1. CuAu-I ordered InGaAs2 in P-4m2, No. 115, +1.6% biaxial strain in the (001) plane: LDA lowest Γ-point phonon frequency excluding acoustic modes (imaginary reported as negative) 59.40 cm⁻¹